DD-PBE0 on HSE06 geometries gives V_N-C_B in c-BN (charge +1, spin 1/2, about C3v symmetry, nucleus: B with 4 N at 1.56 Å, 3.7 Å from the atom with the most spin, mean of 3 alike) an isotropic ¹¹B hyperfine coupling a of 3.18 MHz, an axial ¹¹B hyperfine coupling b (A∥ = a + 2b) of 0.61 MHz, a quadrupole coupling eQVzz/h of ¹¹B of 0.12 MHz and a net spin on the atom (in its Voronoi cell) of 0.002 electrons.